DFT results

crystal & space group & system & functional & remark & result \\
\hline
reaction cyclo[CH2CHCHCHCHCH]* → C6H6* + H* on Al-terminated γ-TiAl(110) & - & - & optB88-vdW//rev-vdW-DF2 & the same calculation in rev-vdW-DF2 missed its lab check & forward activation barrier from the adsorbed reactant 0.76 eV \\
CH$_2$C(CH)C(CH$_2$)O on Ru(10$\bar{1}$1) & - & - & r2SCAN+rVV10//rev-vdW-DF2 & the same calculation in rev-vdW-DF2 missed its lab check & formation energy relative to CH$_4$(g), H$_2$O(g) and H$_2$(g) 4.05 eV \\
CHCC* dissociation into CH* and C2* on the Co/Si-terminated CoSi(100) surface & - & - & r2SCAN+rVV10//rev-vdW-DF2 & the same calculation in rev-vdW-DF2 missed its lab check; the slab's lower magnetic state isn't used & forward activation barrier from the adsorbed reactant 1.60 eV \\
gaseous AlF2I & - & name: difluoroiodoaluminium & PBE0-D3(BJ)//ωB97X-D3(BJ) & - & vertical ionization potential 10.57 eV; adiabatic ionisation energy 10.17 eV \\
Al3Ta & I4/mmm & interstitial O, D022 structure & r2SCAN + defect scattering theory & not checked against measurements; only the initial slope, as a whole at.% may add far less; spin-orbit coupling would change it; another form has nearly the same energy & average residual resistivity per at.% over crystal directions, dilute limit 17.5 μΩ cm per at.%; Δρ$_0$,a/c in the dilute limit 7.93 μΩ cm per at.%; residual resistivity increase per at.% of defects along [001], dilute limit 36.6 μΩ cm per at.% \\
perovskite-type CaTiO$_3$ & - & (001) film at +3% biaxial strain, space group Pmn21 & HSE06 on r2SCAN+rVV10 geometries & not checked against measurements & calculated band gap 4.4 eV \\
surface decomposition of SiI$_3$CH$_3$* to SiI$_2$CH$_3$* + I* on the Si termination of tetragonal-phase WSi$_2$(112) & - & - & optB88-vdW//rev-vdW-DF2 & not checked against measurements & reaction energy with each species adsorbed separately -1.56 eV \\
AlMe3 adsorbed on α-quartz SiO2(0001) with 9.7 geminal silanols per nm² & - & coverage 0.70 per nm², intact & RPBE-D3//r2SCAN+rVV10 & the same calculation in r2SCAN+rVV10 missed its lab check; counts from the monomer, though the vapour can be largely dimers & electronic adsorption energy ΔE$_{ads}$, exothermic negative -0.71 eV \\
amorphous multicomponent oxide with In, Ga and Zn cations in a mole ratio of 5:1:3 & - & O atom (bonded to 3 In; 2.89 Å from the defect) at an O vacancy (charge 0; the missing O was bonded to 1 Ga and 2 Zn; nearest metals Ga at 1.6 Å, Zn at 1.7 Å, Zn at 1.8 Å, In at 3.0 Å and Ga at 3.4 Å) & r2SCAN & such values missed their lab check; a learned potential made the glass & oxygen-17 quadrupolar coupling C_Q 5.91 MHz; electric-field-gradient (EFG) asymmetry η 0.51 \\
reaction of the H$_2$F$_3$⁻ anion with SiH$_2$(GeH$_3$)–GeH$_3$ (model compound for SiGe) that cleaves the Si–Ge linkage in water & - & explicit solvation by 3 further H2O, 1 mol dm⁻³ etchant, by an associative mechanism & PBE0-D3(BJ)/SMD//B3LYP-D4 & this method missed its lab check & Gibbs energy change ΔG for forming the prereaction complex from the separated reactants at 25 °C 29.7 kJ mol⁻¹; ΔG(separated reactants → TS1) for Si-F formation with 2 H transfers at 25 °C 70.8 kJ mol⁻¹; free energy of intermediate 1 (adduct) at 25 °C with respect to the separated reactants 60.6 kJ mol⁻¹; relative free energy of the bond-cleaved second intermediate bearing a new group on its center (25 °C, sum of isolated reactants set to zero) 89.0 kJ mol⁻¹; Gibbs free energy of TS3 (4 H transfers) relative to the separated reactants at 25 °C 96.6 kJ mol⁻¹; ΔG of the product complex vs. separated reactants (25 °C) -19.5 kJ mol⁻¹ \\
hydroxylated monoclinic HfO2(-111), with 2.3 terminal OH and 2.3 bridging OH per nm² & - & Si atom (in C2H7OSi; bonded to O and 2 C, and to O of the surface) of the adsorbed product of the step O-SiMe2(NMe2)* + H2O → O-SiMe2(OH)* + HNMe2 (earlier: SiMe2(NMe2)2 binds at O-H and loses NMe2 as HNMe2), coverage 0.76 per nm² & HSE06 ΔSCF on r2SCAN+rVV10 geometries & not checked against measurements; the product may have lower forms & Si 2p3/2 core-electron binding energy shift (ΔCEBE) relative to Si attached to 2 N and 2 C in gaseous (Me2N)2SiMe2 0.68 eV \\
uncharged aqueous species [ZrBr(OH)$_3$(H$_2$O)$_2$] & - & distorted octahedron, spin multiplicity 1 & ωB97M-V/SMD//B3LYP-D4 with no outer waters & - & Wiberg bond index (WBI) between Zr and Br 0.57; smallest WBI between Zr and coordinated OH⁻ 0.83; largest Zr–O(hydroxo) Wiberg bond index 0.93; Wiberg bond index for Zr–O(aqua) 0.28 \\
Mo & Im-3m & Re on Mo's site at the top of the slip by 1/2[11-1] on (112) & r2SCAN & - & rhenium Bader net charge at the nearest site to the fault plane -0.78 e; d$_{NN}$(Re), site closest to fault plane 2.659 angstrom; Bader charge on Re in the bulk-like region far from the fault -0.83 e; Re nearest-neighbour distance far from the fault plane 2.724 angstrom; relaxation volume Ω$_{rel}$ in the bulk-like region distant from the fault -0.9 Å^3 \\
3C-carborundum & - & Se at the C position (Se$_\text{C}$), charge +2, defect conc. 1E20 cm-3, w/o free-carrier scattering & r2SCAN + T-matrix and Boltzmann transport & this method missed its lab check on dopants that give free carriers; the defect's scattering is probably a little low; may not be converged in the phonon mesh & relative lowering of the 300 K lattice thermal conductivity 57 %; 300 K thermal resistivity rise due to defects 2.6 m K/kW \\
surface-bound atomic silicon on rhodium (100) & - & 1.7 × 10¹⁴ Si atoms/cm², lowest-energy position & rev-vdW-DF2 & - & Δr$_{max}$ (host atoms) 0.09 angstrom; lattice distortion energy of the host 0.13 eV \\
reconstruction of the F-bearing fluorinated (10$\bar{1}$0) face of hexagonal wurtzite ZnO, after HF adsorption (4.5 molecules nm⁻²) & - & 1.34 nm² surface cell & r2SCAN+rVV10 & a rebuilt layer, which a real surface needn't reach & vacuum level shift relative to the unmodified surface, referenced to the electrostatic potential deep in the slab -0.52 eV \\
amorphous InGaZnO$_4$ with 7.7 oxygen atoms per nm² of its clean surface exchanged for chlorine at 2 Cl per O & - & 1.16 nm² surface cell & r2SCAN+rVV10 & a rebuilt layer, which a real surface needn't reach; one patch of a glass that a learned potential made & pre-modification mean Bader charge, lifted surface Ga bonded to 4 added Cl 1.89 e; mean Bader charge on the modified surface, lifted Ga bonded to 4 added Cl 1.65 e \\
fourth intermediate in the aqueous cleavage of the Si-N bond of SiF3-NHSiH3 (a cluster model of silicon nitride) by H2F3⁻ & - & 3 further explicit waters, etchant at 1 mol/L, associative path; at this point: adduct & ωB97M-V/SMD//B3LYP-D4 & - & WBI of the Si–N bond to the leaving group 0.41; q$_{IAO}$(central Si) 1.97 e; leaving-nitrogen IAO charge -0.93 e; Wiberg bond index (WBI) for the new Si-O bond 0.51 \\
NbRh$_3$ & Pm$\bar{3}$m & - & LAK & not checked against measurements & combined area of the spin-up and spin-down Fermi surfaces 32.1 Å⁻²; average Fermi velocity 6.46 ×10⁵ m/s; g(E$_F$), electronic density of states per atom at the Fermi level 0.491 states/(eV atom) \\
Si(100)-(2×1), with one F on each dimer atom & - & etch step (*Si)2GeF2 + F2(g) → (*Si)GeF3 + *SiF (F2 breaking the Ge-Si back bond; once the site has reacted with 1 F2; Ge in place of the reacting Si atom), 1.18 nm² cell & ωB97M-V//r2SCAN+rVV10 & not checked against measurements & energy of reaction at the most stable site found, referenced to the separated reactants -6.95 eV \\
acetylacetone (enol) adsorbed on β-Si3N4(0001) with 6.0 NH2 and 6.0 NH per nm² & - & coverage 0.67 per nm², reacted: split into C5H7O2 (unbound) and H (on N), 1 O-H bond opened & HSE06-D3//r2SCAN+rVV10 & not checked against measurements; other products may be lower & reactive adsorption energy relative to the gas-phase molecule (negative = exothermic) -0.60 eV \\
Sb_i in amorphous Al$_2$O$_3$ & - & charge state q = 0, lowest-energy site per supercell, averaged over supercells & r2SCAN & a learned potential made the glass & Bader effective charge of Sb, positive for electron loss 0.00 e; net magnetic moment (spin) 1 μ_B \\
cyclo[C(CH3)N(CH3)SiN(CH3)] adsorbed on Co(0001) & - & - & optB88-vdW//rev-vdW-DF2 & the same calculation in rev-vdW-DF2 missed its lab check & formation energy relative to CH$_4$(g), NH$_3$(g), SiH$_4$(g) and H$_2$(g) 2.60 eV \\
o-zirconium ruthenium phosphide & - & r2SCAN cell and atomic positions, with c > a > b & HSE06 + Boltzmann transport with a constant mean free path & the same calculation in r2SCAN missed its lab check & apparent carrier concentration from the magnitude of the mean Hall coefficient at 295 K 22.7 ×10²² cm⁻³; μ$_H$/λ at 295 K (mean free path λ in nm) 0.153 cm²/Vs \\